Calculated properties

[r2SCAN+rVV10] hydroxylated monoclinic HfO₂ (001) facet with 7.6 μ-OH groups per nm², surface Hf atom (bonded to 6 O, and to Cl of the adsorbate; 1.1 Å below the adsorbate-free surface's top heavy atom) beside intact adsorbed BCl3, adsorbate coverage of 0.95 per nm²: shortest Hf-O bond distance = 2.06 angstrom, d_max(Hf–O) = 2.20 angstrom, Hf–Cl bond length to the adsorbate = 2.73 angstrom